First-principles data

rutile germanium(IV) oxide was studied in GW (G₀W₀@r²SCAN), where its theoretical band gap equals 4.50 eV. As measured, it has a band gap of 4.68 eV (rutile).
MnVF4 (Cmmm) was studied in r²SCAN+U, where its formation energy per atom equals -2.97 eV atom⁻¹.
YNi2Au3 (C222_1) (compare: mixture) was studied in BEEF-vdW, where its formation energy calculated with the BEEF-vdW functional equals -0.462 eV atom⁻¹, its standard deviation σ_BEEF of the formation energy E_f equals 0.091 eV atom⁻¹, its ensemble uncertainty of the reaction energy for formation from the competing phases equals 42 meV/atom and its ensemble probability of stability against decomposition into its competing phases equals 35 %.
Within DFT (r2SCAN), AlSi3 (Pmma) is found to have a formation energy per atom of 0.03 eV atom⁻¹.
Within r²SCAN+rVV10, Sc2Te2S (C2/m) is found to have an atomic volume of 27.5 Å³/atom.
Within DFT (r2SCAN), LaCu5Si (C2/m) is found to have a formation energy per atom of -0.26 eV atom⁻¹.
Sr2Nb5O9 (P4/mmm) was studied in DFT (r2SCAN), where its volumetric mass density equals 6.28 g/cm³, its energy above the lowest-energy combination of other phases equals 17 meV/atom, its cohesive energy (E_coh) equals 6.62 eV atom⁻¹ and its DOS(EF) equals 0.15 per eV per atom.
SnSb2Se3S (Pnma) was studied in r²SCAN+rVV10, where its volumetric mass density equals 5.85 g/cm³, its energy above the lowest-energy combination of other phases equals 51 meV/atom and its cohesive energy (E_coh) equals 3.20 eV atom⁻¹.
The (100) facet of (H3O)LiSO4 (Pna2_1) was studied in DFT (r2SCAN), where its specific surface energy equals 0.15 J/m².
Within DFT (r2SCAN), YZnGaO4 (P1) is found to have a formation energy per atom of -2.60 eV atom⁻¹.
NiAlSi (P-62m) was studied in DFT (r2SCAN), where its formation energy per atom equals -0.37 eV atom⁻¹.
Within r²SCAN+rVV10, Mg2SbI (I-42d) is found to have an atomic volume of 35.5 Å³/atom.
AgNi3Fe2O4(BO3)2 (Pbam) was studied in hybrid DFT (HSE06), where its theoretical Eg^dir equals 2.01 eV, its volumetric mass density equals 5.43 g/cm³ and its energy above the lowest-energy combination of other phases equals 57 meV/atom.
WOSe (P312) was studied in r²SCAN+rVV10, where its volumetric mass density equals 9.38 g/cm³, its energy above the lowest-energy combination of other phases equals 42 meV/atom and its cohesive energy (E_coh) equals 5.99 eV atom⁻¹.
Within hybrid DFT (HSE06), diniobium trioxide (Nb2O3) (C2/c) is found to have a theoretical band gap of 0.00 eV.
Within r²SCAN+rVV10, K3Mn5Al2Ge2O18 (C2/m) is found to have a shear modulus μ of 57 GPa and a Young's modulus E of 147 GPa.
LaNdAl2O6 (I-42m) was studied in DFT (r2SCAN), where its formation energy per atom equals -3.59 eV atom⁻¹.
YHfGe2N5 (Cmme) was studied in DFT (r2SCAN), where its volumetric mass density equals 7.02 g/cm³, its energy above the lowest-energy combination of other phases equals 241 meV/atom and its cohesive energy (E_coh) equals 5.46 eV atom⁻¹.
Within DFT (r2SCAN), PtTcO4 (I4_1md) is found to have a magnetization M of 0.00 μB per atom.
SrSnC (Cmce) was studied in DFT (r2SCAN), where its atomic volume equals 25.9 Å³/atom.
Zn2GeN2 (P1) was studied in DFT (r2SCAN), where its formation energy per atom equals -0.22 eV atom⁻¹.
NaV2O5 (Pmmn) was studied in r²SCAN+U, where its volumetric mass density equals 3.50 g/cm³ and its energy above the lowest-energy combination of other phases equals -4 meV/atom. When NaV2O5 (α', Pmn21) is measured, the density is 3.47 g/cm³ (X-ray density from lattice constants).
Within DFT (r2SCAN), LiCrN2 (I-42d) is found to have an atomic volume of 11.0 Å³/atom.
Mg2SnGeP4 (I-4) was studied in HSEsol, where its theoretical band gap equals 2.11 eV.